Computed values

formula  system  method  remark  result
SiHF3 adsorbed on Ir(211)  -  RPBE//rev-vdW-DF2  the same calculation in rev-vdW-DF2 missed its lab check  E_ads (negative if bound) 0.15 eV; ΔE_form with HF, SiH4 and H2 gases as the energy reference -3.37 eV
dicobalt hexacarbonyl tert-butylacetylene adsorbed on β-Si3N4(0001) with 6.0 OH and 6.0 NH per nm²  coverage 0.67 × 10¹⁴ cm⁻², molecular state  rev-vdW-DF2//r2SCAN+rVV10  not checked against measurements; the surface is metastable, as it has a lower form  adsorption energy E_ads (negative = exothermic) -0.67 eV